bare (111)-oriented aluminum surface, surface Al atom (bonded to 9 Al, and to Si of the adsorbate; 0.1 Å above the adsorbate-free surface's top heavy atom; one of 2 alike) beside the adsorbed product of the step SiH3* → SiH2* + H* (earlier: SiH4 dissociates at its bond to H), surface coverage 0.91 nm⁻²; RPBE ΔSCF on r²SCAN+rVV10 geometries (remark: its lab check passed, but had no case like this; the product may have lower forms); Al 2p3/2 core-level binding energy relative to E_F (calibrated against one experimental peak) 72.57 eV; Al 2p3/2 core-level shift with respect to the substrate line -0.07 eV
hydroxyl-covered (0001) face of alpha-Al₂O₃ bearing 15.3 bridged OH groups per square nanometre, surface Al atom (bonded to 6 O, and to Al of the adsorbate; 3.1 Å below the adsorbate-free surface's top heavy atom) beside the adsorbed product of the step O-H* + (O)2AlEt* → (O)3Al* + C2H6 (earlier: AlEt3 monomer binds at O-H and loses Et as C2H6, then the grafted group loses Et as C2H6 to another O-H), surface coverage 0.73 nm⁻²; PBEsol ΔSCF on r²SCAN+rVV10 geometries (remark: its lab check passed, but had no case like this; its calibration, in a metal, may not carry over; the product may have lower forms); E_B(Al 2p3/2) (adsorbate-free surface E_vac = 0, calibrated to one experimental line) 77.38 eV
AlN(0001) with 0.75 F per top-layer Al atom, surface Al atom (bonded to 3 N, and to N of the adsorbate; 1.8 Å below the adsorbate-free surface's top heavy atom) beside intact adsorbed NH3, surface coverage 1.00 nm⁻²; PBEsol ΔSCF on r²SCAN+rVV10 geometries (remark: its lab check passed, but had no case like this; the slab has an unscreened polarization field; the slab's own field lowers the top's lines by roughly 0.55 eV against the substrate's; its calibration, in a metal, may not carry over; a bond of the surface opens); E_B(Al 2p3/2) (adsorbate-free surface E_vac = 0, calibrated to one experimental line) 79.90 eV
fluorinated monoclinic HfO₂(-111) with a surface F density of 18.3 × 10¹⁴ cm⁻², Al atom (bonded to 2 C, and to F of the surface) of intact adsorbed AlMe3, surface coverage 0.76 nm⁻²; PBEsol ΔSCF on r²SCAN+rVV10 geometries (remark: its lab check passed, but had no case like this; the surface is metastable, as it has a lower form; partly dissociated, with a bond stretched by over 18%; its calibration, in a metal, may not carry over; at best metastable, as a reacted form is lower; a bond of the surface opens); E_B(Al 2p3/2) (adsorbate-free surface E_vac = 0, calibrated to one experimental line) 80.24 eV
clean GaAs(110), Al atom (bonded to 3 C, and to As of the surface) of intact adsorbed AlEt3, surface coverage 0.74 nm⁻²; PBEsol ΔSCF on r²SCAN+rVV10 geometries (remark: its lab check passed, but had no case like this; partly dissociated, with a bond stretched by over 18%; its calibration, in a metal, may not carry over); E_B(Al 2p3/2) (adsorbate-free surface E_vac = 0, calibrated to one experimental line) 77.99 eV
bare (111)-oriented copper surface, Al atom (bonded to C and 2 Cl, and to 3 Cu of the surface) of intact adsorbed AlMeCl2, surface coverage 1.14 nm⁻²; PBEsol ΔSCF on r²SCAN+rVV10 geometries (remark: its lab check passed, but had no case like this; its calibration, in a metal, may not carry over); Al 2p3/2 core-level binding energy relative to E_F (calibrated against one experimental peak) 73.25 eV